When Ca on Al's site next to N on O's site in α-Al2O3 in R-3c (charge +1, spin 1/2, about C1 symmetry, nucleus: Al with 6 O at 1.80 to 2.03 Å, 3.47 Å from the atom with the most spin) is calculated with HSE06 hybrid DFT (remark: this charge is never the stable one; the isotropic part lacks core polarization), the smallest-magnitude principal component of A(²⁷Al) is -2.66 MHz, the principal ²⁷Al hyperfine coupling of second-largest magnitude is -6.00 MHz and the principal ²⁷Al hyperfine coupling of largest magnitude is -6.54 MHz.

We ran HSE06 hybrid DFT on a Ca atom occupying an Al lattice site adjacent to a Ca atom occupying an Al lattice site (Ca_Al–Ca_Al) in 2H-aluminum nitride (charge +1, spin 3/2, about C1 symmetry, nucleus: Al with 4 N at 1.86 to 1.89 Å, 1.86 Å from the atom with the most spin) (remark: the ground state is unsure; the isotropic part lacks core polarization) and found that its smallest-magnitude principal component of A(²⁷Al) is -8.88 MHz, its principal ²⁷Al hyperfine coupling of second-largest magnitude is -9.65 MHz and its principal ²⁷Al hyperfine coupling of largest magnitude is -10.0 MHz.